Simulation summary

| Compound | Space group | System | Theory | Remark | Result |
|---|---|---|---|---|---|
| Hf4SbAs2P | P-6m2 | Sn substituting for Sb, 1 in 4 | DFT-PBEsol | - | electronic density of states near the Fermi level (within about 0.4 eV) 0.317 states/eV per atom |
| In4 Mn1 S8 Sn1 | R3m, rhombohedral | neutral vacancy on the S sublattice (next to 3 In and 1 Sn), 28-atom cell | DFT (r2SCAN) | not the ground state | electronic density of states near the Fermi level (within about 0.4 eV) 0.136 states/eV per atom; spin polarisation in the vicinity of the Fermi level 6.58 %; total magnetic moment per cell 9.076 μB; maximum local spin moment 4.316 μB |
| Ba2 Ir1 O4 | I4/mmm, tetragonal | Sc atom occupying an Ir lattice site, 1 in 5 | DFT (r2SCAN) | - | electronic density of states near the Fermi level (within about 0.4 eV) 0.400 states/eV per atom |
| NbSi4C5 | I-4m2 | - | hybrid DFT (HSE06) | - | electronic density of states near the Fermi level (within about 0.4 eV) 0.226 states/eV per atom |
| Al1 Cr5 V6 | C2/m, monoclinic | - | r2SCAN+rVV10 | - | electronic density of states near the Fermi level (within about 0.4 eV) 0.881 states/eV per atom |
| Ca2 Ir1 Pt3 Si4 | C222, orthorhombic | - | hybrid DFT (HSE06) | - | electronic density of states near the Fermi level (within about 0.4 eV) 0.264 states/eV per atom |
| Ge1 Hf4 Ni1 | I422, tetragonal | neutral Ge-on-Ni antisite, 24-atom cell | hybrid DFT (HSE06) | - | electronic density of states near the Fermi level (within about 0.4 eV) 0.655 states/eV per atom |
| La3In4Ge | I4/mcm | Sb substituting for Ge, 1 in 4 | DFT (r2SCAN) | - | electronic density of states near the Fermi level (within about 0.4 eV) 0.601 states/eV per atom |
| orthorhombic Co2Si | - | - | rev-vdW-DF2 | - | electronic density of states near the Fermi level (within about 0.4 eV) 0.982 states/eV per atom; spin polarisation in the vicinity of the Fermi level -3.00 %; maximum local spin moment 0.270 μB |
| La2 N3 Ru1 | Immm, orthorhombic | O atom occupying a N lattice site (next to 2 Ru), 1 in 15 | DFT (r2SCAN) | - | electronic density of states near the Fermi level (within about 0.4 eV) 0.612 states/eV per atom |
| Pd3 Se2 Te8 Ti2 | P3m1, trigonal | - | MN15-L | - | electronic density of states near the Fermi level (within about 0.4 eV) 0.552 states/eV per atom |
| N4 Nb2 V1 Zr1 | Pmm2, orthorhombic | Ti atom occupying a Nb lattice site (site 1 of 2), 1 in 8 | r2SCAN+SOC | - | electronic density of states near the Fermi level (within about 0.4 eV) 0.406 states/eV per atom |